{"compound": "a-HfO2 slab with 6.7 surface OH per nm²", "system": "reaction C8H11O2Si* + H* → C6H6 + C2H6O2Si* at a full inhibitor layer of trimethoxy(phenyl)silane (bound by SiPh(OMe)3 + H* → SiC8H11O2* + CH4O; 2.5 per nm²), A = 1.19 nm² per cell", "method": "transition-state theory on r2SCAN+rVV10", "remark": "this method missed its lab check on layers' densities and losses; one patch of a glass that a learned potential made; other bonds change too; with estimated vibrations", "log10 of the forward Arrhenius prefactor in s⁻¹ at 250 °C": 13.0, "base-10 logarithm of the forward rate constant in s⁻¹ at 250 °C": -3.0}